hexagonal MoC (molybdenum monocarbide) (P$\bar{6}$m2, no. 187), V_C–F complex, F next to 6 Mo and 8 C | r²SCAN | ħω_min of the three F normal modes (frozen host): 44 meV | second-lowest of the three local vibrational mode energies of F (host atoms fixed): 44 meV | highest vibrational mode energy ħω of F (host atoms fixed): 44 meV
hexagonal N6 Ta5 (P6$_{3}$/mcm, no. 193), diffusion of interstitial F, at the highest saddle for diffusion in three dimensions, F next to 2 Ta and 4 N, host Ta displaced off the lattice sites | r²SCAN (remark: the real crystal is probably full of vacancies, unlike this ideal one) | ħω_min of the three F normal modes (frozen host): 41 meV | second-lowest of the three local vibrational mode energies of F (host atoms fixed): 52 meV | highest vibrational mode energy ħω of F (host atoms fixed): 75 meV